Formula; System; Method; Remark; Result
Cu_Ta substitutional defect in amorphous Ta50N32O18; averaged over sites; RPBE on r2SCAN geometries; "not checked against measurements; a learned potential made the glass; sites were chosen for an easy hop of the host's atom"; defect-pair binding energy with a neighbouring V_Ta (positive: attractive, negative: repulsive) -0.33 eV
Hf_Ta substitutional defect in amorphous Ta36Si14N50; averaged over sites; RPBE on r2SCAN geometries; "not checked against measurements; a learned potential made the glass; only 1 site gave a value; sites were chosen for an easy hop of the host's atom"; "defect-pair binding energy with a neighbouring V_Ta (positive: attractive, negative: repulsive) 0.48 eV; hopping barrier to a neighbouring vacant Ta site 0.52 eV; difference in vacancy-mediated diffusion activation energy from Ta self-diffusion, taken as barrier difference less vacancy binding energy -0.98 eV"
W_Ta substitutional defect in amorphous Ta4N5; averaged over sites; r2SCAN; "not checked against measurements; a learned potential made the glass; some hops don't start from their lowest state; sites were chosen for an easy hop of the host's atom"; "defect-pair binding energy with a neighbouring V_Ta (positive: attractive, negative: repulsive) -0.23 eV; hopping barrier to a neighbouring vacant Ta site 1.09 eV; difference in vacancy-mediated diffusion activation energy from Ta self-diffusion, taken as barrier difference less vacancy binding energy 0.41 eV"
Ga on Ta's site in amorphous Ta36Si14N50; mean over sites; r2SCAN; "not checked against measurements; a learned potential made the glass; only 1 site gave a value; sites were chosen for an easy hop of the host's atom"; "defect-pair binding energy with a neighbouring V_Ta (positive: attractive, negative: repulsive) -0.38 eV; hopping barrier to a neighbouring vacant Ta site 0.46 eV; difference in vacancy-mediated diffusion activation energy from Ta self-diffusion, taken as barrier difference less vacancy binding energy -0.17 eV"
Ru_Ta substitutional defect in amorphous Ta40W35Si25; averaged over sites; r2SCAN; "not checked against measurements; a learned potential made the glass; only 2 sites gave a value; sites were chosen for an easy hop of the host's atom"; "defect-pair binding energy with a neighbouring V_Ta (positive: attractive, negative: repulsive) -0.17 eV; hopping barrier to a neighbouring vacant Ta site 1.12 eV; difference in vacancy-mediated diffusion activation energy from Ta self-diffusion, taken as barrier difference less vacancy binding energy 0.35 eV"
Pd_Ta substitutional defect in amorphous Ta4N5; averaged over sites; r2SCAN; "not checked against measurements; a learned potential made the glass; some hops differ from the host atom's; sites were chosen for an easy hop of the host's atom"; defect-pair binding energy with a neighbouring V_Ta (positive: attractive, negative: repulsive) -0.67 eV
Ru_Ta substitutional defect in amorphous Ta4N5; averaged over sites; PBEsol on r2SCAN geometries; "not checked against measurements; a learned potential made the glass; sites were chosen for an easy hop of the host's atom"; "defect-pair binding energy with a neighbouring V_Ta (positive: attractive, negative: repulsive) -0.75 eV; hopping barrier to a neighbouring vacant Ta site 1.03 eV; difference in vacancy-mediated diffusion activation energy from Ta self-diffusion, taken as barrier difference less vacancy binding energy 0.30 eV"
Be on Ta's site in amorphous Ta2N; mean over sites; PBEsol on r2SCAN geometries; "not checked against measurements; a learned potential made the glass; only 2 sites gave a value; sites were chosen for an easy hop of the host's atom"; "defect-pair binding energy with a neighbouring V_Ta (positive: attractive, negative: repulsive) 0.39 eV; difference in vacancy-mediated diffusion activation energy from Ta self-diffusion, taken as barrier difference less vacancy binding energy -0.64 eV"
Na_Ta substitutional defect in amorphous Ta2N; averaged over sites; RPBE on r2SCAN geometries; "not checked against measurements; a learned potential made the glass; only 1 site gave a value; sites were chosen for an easy hop of the host's atom"; defect-pair binding energy with a neighbouring V_Ta (positive: attractive, negative: repulsive) 1.74 eV
Pd_Ta substitutional defect in amorphous Ru50Ta50; averaged over sites; PBEsol on r2SCAN geometries; "not checked against measurements; a learned potential made the glass; only 2 sites gave a value; sites were chosen for an easy hop of the host's atom"; "defect-pair binding energy with a neighbouring V_Ta (positive: attractive, negative: repulsive) -0.02 eV; hopping barrier to a neighbouring vacant Ta site 1.00 eV"
Re_Ta substitutional defect in amorphous TaN; averaged over sites; r2SCAN; "not checked against measurements; a learned potential made the glass; some hops differ from the host atom's; sites were chosen for an easy hop of the host's atom"; defect-pair binding energy with a neighbouring V_Ta (positive: attractive, negative: repulsive) -0.25 eV
Ge_Ta substitutional defect in amorphous Ta36Si14N50; averaged over sites; RPBE on r2SCAN geometries; "not checked against measurements; a learned potential made the glass; only 1 site gave a value; sites were chosen for an easy hop of the host's atom"; "defect-pair binding energy with a neighbouring V_Ta (positive: attractive, negative: repulsive) -0.01 eV; hopping barrier to a neighbouring vacant Ta site 0.81 eV; difference in vacancy-mediated diffusion activation energy from Ta self-diffusion, taken as barrier difference less vacancy binding energy -0.20 eV"